Simulation summary

| crystal | case | functional | remark | result |
|---|---|---|---|---|
| bare Mo(110) | reaction Mo(CO)6 → Mo(CO)5* + CO* at a full inhibitor layer of butanethiol (bound by BuSH → C4H9S* + ½ H2; 5.9 per nm²), less one molecule per cell,, 1.54 nm² cell, gas at 10 Pa | transition-state theory on r2SCAN+rVV10 | not checked against measurements; a higher saddle may lie on the way; from a constrained structure, not a true saddle; the inhibitors move aside, over an unknown barrier; with estimated vibrations | log10 kr (reverse reaction, kr in s⁻¹) at 250 °C 11.4; log10 of the forward turnover frequency in s⁻¹ at 250 °C, neglecting the reverse reaction 4.2 |
| bare tungsten(110) | reaction MoCl5 → MoCl4* + Cl* at a full inhibitor layer of 1,3-dimethylimidazol-2-ylidene (bound by IMe → C5H7N2* + ½ H2; 3.4 per nm²), less one molecule per cell,, 10 Pa gas pressure, 1.48 nm² cell | transition-state theory on r2SCAN+rVV10 | not checked against measurements; an unconfirmed saddle; with estimated vibrations | log10 kr (reverse reaction, kr in s⁻¹) at 400 °C 11.4; log10 of the probability of reaction per gas-surface collision at 400 °C 0.0 |
| pristine (100) surface of TiN | reaction Mo(NtBu)2(NMe2)2 → Mo(NtBu)2(NMe2)* + NMe2* (Mo(NtBu)2(NMe2)2 = bis(tert-butylimido)bis(dimethylamido)molybdenum) at a full inhibitor layer of bis(dimethylamino)dimethylsilane (bound by SiMe2(NMe2)2 → SiC4H12N* + C2H6N*; 1.1 per nm²), 10 Pa gas pressure, 1.78 nm² cell | transition-state theory on optB88-vdW//r2SCAN+rVV10 | not checked against measurements; a product has no bond to the surface, and might desorb; with estimated vibrations | log10 kr (reverse reaction, kr in s⁻¹) at 250 °C 5.3 |
| bare Ru(0001) | reaction HfCl4 → HfCl3* + Cl* at a full inhibitor layer of acetylacetone (enol) (bound by Hacac → C5H7O2* + ½ H2; 2.5 per nm²), less one molecule per cell,, 1.57 nm² cell, gas at 10 Pa | transition-state theory on rev-vdW-DF2//r2SCAN+rVV10 | not checked against measurements; with estimated vibrations | log10 kr (reverse reaction, kr in s⁻¹) at 250 °C 6.6; log10 of the probability of reaction per gas-surface collision at 250 °C 0.0 |
| amorphous Al2O3 with 7.2 OH/nm² | reaction O-H* + Mo(NtBu)2(NMe2)2 → O-Mo(NtBu)2(NMe2)* + HNMe2 (Mo(NtBu)2(NMe2)2 = bis(tert-butylimido)bis(dimethylamido)molybdenum) at a full inhibitor layer of acetylacetone (enol) (bound by Hacac + OH* → C5H7O2* + H2O; 3.6 per nm²), less one molecule per cell,, 10 Pa gas pressure, 1.11 nm² cell | transition-state theory on optB88-vdW//r2SCAN+rVV10 | not checked against measurements; a lower path may exist; one patch of a glass that a learned potential made; the slab has a lower form; with estimated vibrations | log10 kr (reverse reaction, kr in s⁻¹) at 250 °C 8.8; log10 of the probability of reaction per gas-surface collision at 250 °C -17.2 |
| a-HfO2 with 6.7 F/nm² | reaction MoF6 → MoF5* + F* (with one of the surface's O pulled off it and onto the Mo in the product's settled form), 10 Pa gas pressure, 1.19 nm² cell | transition-state theory on HSE06-D3(BJ)//r2SCAN+rVV10 | r2SCAN+rVV10 missed its lab check on sticking probabilities; one patch of a glass that a learned potential made; the slab has a lower form | log10 kr (reverse reaction, kr in s⁻¹) at 250 °C 1.4 |
| amorphous SiO2 with 4.1 OH/nm² | reaction O-H* + Hf(OiPr)4 → O-Hf(OiPr)3* + iPrOH (Hf(OiPr)4 = tetraisopropoxohafnium) at a full inhibitor layer of bis(dimethylamino)dimethylsilane (bound by SiMe2(NMe2)2 + H* → SiC4H12N* + C2H7N; 2.1 per nm²), less one molecule per cell,, 10 Pa gas pressure, 1.45 nm² cell | transition-state theory on HSE06-D3(BJ)//r2SCAN+rVV10 | not checked against measurements; an unconfirmed saddle; one patch of a glass that a learned potential made; the reference layer relaxed to a lower form; the slab has a lower form; with estimated vibrations | log10 kr (reverse reaction, kr in s⁻¹) at 250 °C 5.5; log10 of the probability of reaction per gas-surface collision at 250 °C 0.0 |
| a-Si3N4 surface bearing 4.3 NH2 groups and 4.3 NH groups per nm² | reaction N-H* + MoCl5 → N-MoCl4* + HCl at a full inhibitor layer of pinacolborane (bound by HBpin + H* → BC6H12O2* + H2; 1.7 per nm²), 10 Pa gas pressure, 1.16 nm² cell | transition-state theory on rev-vdW-DF2//r2SCAN+rVV10 | not checked against measurements; its edge-sharing tetrahedra may be unusually reactive; one patch of a glass that a learned potential made; other bonds change too; the slab has a lower form; with estimated vibrations | log10 kr (reverse reaction, kr in s⁻¹) at 400 °C 6.1 |
| bare copper(111) | reaction [C2H2O2]H* + RuO4 → [C2H2O2]ORuO2(OH)* at a full inhibitor layer of acetic acid (bound by AcOH → C2H3O2* + ½ H2; 6.7 per nm²), 10 Pa gas pressure, 1.48 nm² cell | transition-state theory on rev-vdW-DF2//r2SCAN+rVV10 | not checked against measurements; from a constrained structure, not a true saddle; with estimated vibrations | log10 kr (reverse reaction, kr in s⁻¹) at 250 °C 9.3 |